First-principles data

## fluorine substituting for oxygen in amorphous indium gallium zinc oxide (In:Ga:Zn = 2:2:1), net charge +1, threefold-coordinated fluoride, F–In distances 2.14, 2.23, 2.40 Å
r²SCAN results
remark: a learned potential made the glass
highest harmonic wavenumber of the defect's atoms, with the host held: 381 cm-1
Bader charge of that F: -0.79 e